Task: estimate the HSE06 result for boron subphosphide (B6P) in R-3m.
Answer: atomic volume 8.7 Å³/atom

Q: What does PBE0 give for full-Heusler SnTiNi2?
A: The total magnetic moment per atom is 0.00 μ_B/atom.